Simulation summary

compound; space group; case; functional; remark; result
Y3BiO7; Cmcm; -; DD-r²SCANH with spin-orbit coupling; -; offset of the lowest direct gap above the band gap computed with DD-r²SCANH 0.23 eV
iron diboride (FeB2); Pmmn, orthorhombic; -; DFT (r2SCAN); -; "shear modulus 170 GPa; Young modulus 424 GPa"
Pt4Cu3Al; I4/mmm; -; DFT (r2SCAN); -; formation energy from the elements -0.48 eV atom⁻¹
zinc indium selenide (ZnIn2Se4); I-4, tetragonal; neutral vacant In site, In-rich conditions; r²SCAN+rVV10; -; ΔEf 3.65 eV
CsAuSnS3; P4/mcc; (210) surface; r²SCAN+rVV10; perhaps lowered by a distortion; surface energy γ 0.34 J/m²
RbAlO2; Fd-3m; (111) surface; HSE06, as a correction to r²SCAN+rVV10; -; "IP_HSE06 5.51 eV; electron affinity χ of the lowest-energy surface calculated with HSE06 0.37 eV"
Ni2TiIn; Fm-3m; -; DFT (PBEsol); -; net spin moment 0.00 μB/atom
NbW4; R-3m, rhombohedral; -; DFT (r2SCAN); -; bulk modulus B 289 GPa
K2SnP2; Ibam; interstitial H; the study of a defect in DD-RSH-CAM (with r²SCAN+rVV10's lattice and size correction); -; "DD-RSH-CAM acceptor ionisation energy of the defect, measured from the valence band edge 1.83 eV; depth of the deepest CTL from the closest band edge (DD-RSH-CAM functional) 0.90 eV; DD-RSH-CAM donor ionization energy of interstitial hydrogen (level below EC) 0.90 eV; formation energy of interstitial H⁺ with the Fermi level at the valence band maximum (DD-RSH-CAM, H2 gas reference) -0.34 eV"
spinel O4V2Zn; -; (311)-oriented surface; DFT (r2SCAN); -; surface energy γ 1.56 J/m²
Ag3I6MnO18; P-1, triclinic; -; DFT (r2SCAN); -; "shear modulus 21 GPa; Young modulus 54 GPa"
Be16OS7Te8; I-4, tetragonal; -; r²SCANh; -; formation energy from the elements -0.84 eV atom⁻¹
AsCdGaS; R3m, rhombohedral; -; r²SCAN+rVV10; -; volume per atom 23.6 Å^3/atom
BiIn24Al7N32; P1; -; r²SCANh; -; calculated bandgap 1.06 eV
CClLa; C2/m, monoclinic; (001)-oriented surface; DFT (r2SCAN); -; surface energy γ 0.02 J/m²
moly disulfide (MoS2); P6_3/mmc, hexagonal; Ti atom occupying a Mo lattice site; r²SCAN+rVV10, against HSE06's band edges; relaxed again to a volume 9% larger than its try's; "acceptor level above the VBM 0.38 eV; distance of the deepest charge transition level from the closer band edge 0.61 eV"